{"compound": "CrSCl", "space_group": "Pmmn", "method": "TASK", "mean electron mass [m_e]": 0.49}
{"compound": "Sr2Pt3Ag4", "space_group": "Fmmm", "method": "DFT-PBEsol", "density of states within about 0.2 eV of the Fermi level [states/eV per atom]": 0.324}
{"compound": "Mg3Pt2In2", "space_group": "R-3m", "method": "hybrid DFT (HSE06)", "volume [Å³/atom]": 19}
{"compound": "C10H10F2CdN6O2", "space_group": "P-1", "method": "r2SCAN+D3(BJ)", "remark": "doubtful", "mean electron mass [m_e]": 3.37}
{"compound": "Na2H4GaO4Cl", "space_group": "P4/nmm", "method": "MACE-MPA-0+D3(BJ) (machine-learned potential)", "remark": "without LO-TO splitting", "top optical phonon [cm-1]": 3517}
{"compound": "CoGe2", "space_group": "I4/mcm", "method": "hybrid DFT (HSE06)", "density of states within about 0.2 eV of the Fermi level [states/eV per atom]": 0.271}
{"compound": "TaSbRh6", "space_group": "P4/mmm", "system": "-3.6% uniaxial strain along [110]", "method": "hybrid DFT (HSE06)", "computed band gap [eV]": 0.0}
{"compound": "Ru2CoPt4Ti", "space_group": "P4/mmm", "method": "hybrid DFT (HSE06)", "remark": "not the ground state; doubtful", "volume [Å³/atom]": 14}
{"compound": "AlBAs2", "space_group": "R3m", "method": "DFT (LDA)", "computed band gap [eV]": 0.7}
{"compound": "LaMn2Sn2N", "space_group": "Cmmm", "method": "DFT (r2SCAN)", "net moment [μB/atom]": 0.0}
{"compound": "HfZrTi2S4Se4", "space_group": "C2/m", "system": "at 3 GPa", "method": "rVV10", "volume [Å³/atom]": 21}
{"compound": "RhSi4O10", "space_group": "P4/ncc", "method": "rVV10", "remark": "without LO-TO splitting", "top optical phonon [cm-1]": 1216}
{"compound": "L12 AgCu3", "space_group": "Pm-3m", "method": "DFT-PBEsol", "density of states within about 0.2 eV of the Fermi level [states/eV per atom]": 0.307, "shear modulus (Hill average) [GPa]": 49.95, "Young's modulus (Hill average) [GPa]": 134.8, "elastic constant C11 [GPa]": 184.8, "elastic constant C12 [GPa]": 131.6, "elastic constant C44 [GPa]": 76.03}
{"compound": "Co8Mn3AlGa4", "space_group": "Pm-3m", "method": "DFT-PBEsol", "lattice constant a [Å]": 5.642, "density [g/cm³]": 8.713, "mean distance to the nearest neighbour [Å]": 2.436}
{"compound": "CoAgAl2", "space_group": "Fm-3m", "method": "AM05", "volume [Å³/atom]": 13}
{"compound": "Sr2PtCoSi2", "space_group": "P-4m2", "system": "+1.6% biaxial strain in the (001) plane, other dimensions held", "method": "DFT-PBEsol", "density of states within about 0.2 eV of the Fermi level [states/eV per atom]": 0.638, "mean in-plane stress, positive in tension [GPa]": 1.665}
{"compound": "Ba3CrN3", "space_group": "Cmcm", "method": "DFT-PBEsol", "density of states within about 0.4 eV of the Fermi level [states/eV per atom]": 0.494}
{"compound": "BaSrCu2Se2F2", "space_group": "P4mm", "method": "hybrid DFT (HSE06)", "computed smallest direct gap [eV]": 2.708, "median energy of the optical transitions [eV]": 6.905}
{"compound": "C11H6ClO3P", "space_group": "P-1", "system": "at 4.5 GPa", "method": "rVV10", "lowest optical phonon at the zone centre (negative if imaginary) [cm⁻¹]": 57.80}
{"compound": "Gd2CuO4", "space_group": "I4/mmm", "system": "-0.8% uniaxial strain along [100]", "method": "DFT (r2SCAN)", "net moment [μB/atom]": 2.0}
{"compound": "SbSO", "space_group": "I4/mmm", "system": "on the lattice of SbSeO", "method": "optB86b-vdW", "computed band gap [eV]": 0.2}
{"compound": "Au2GeO3", "space_group": "Imm2", "method": "DFT (r2SCAN)", "density of states within about 0.2 eV of the Fermi level [states/eV per atom]": 0.077}
{"compound": "Hf2MnIn", "space_group": "P4/mmm", "method": "DFT (r2SCAN)", "elastic Debye temperature [K]": 281.9}
{"compound": "Kr", "space_group": "P63/mmc", "method": "rVV10", "lowest optical phonon at the zone centre (negative if imaginary) [cm⁻¹]": 27.43}